## fluorinated α-Al$_{2}$O$_{3}$(0001) with 10.2×10¹⁴ F/cm², ligand transfer F* + SiCl2(CH3)2 → Cl* + SiFCl(CH3)2, which hands Cl to a top Al atom (originally bonded to 2 O and 2 F), surface unit cell of 1.37 nm²
r2SCAN+rVV10 results
remark: the starting site has a lower form
equilibrium length of the newly formed Cl-Al bond in the optimized product structure: 2.06 Å